{"formula": "pristine W(110)", "case": "reaction Zr(NMe2)4 → C8H23N4Zr* + H* (by C-H scission; Zr(NMe2)4 = tetrakis(dimethylamido)zirconium) at a full inhibitor layer of bis(dimethylamino)dimethylsilane (bound by SiMe2(NMe2)2 → SiC4H12N* + C2H6N*; 1.3 per nm²), surface cell area 1.48 nm², p = 10 Pa", "xc": "transition-state theory on r2SCAN+rVV10", "remark": "not checked against measurements; other bonds change too; with estimated vibrations", "log10 of the rate constant of the reverse reaction in s⁻¹ at 250 °C": 2.8}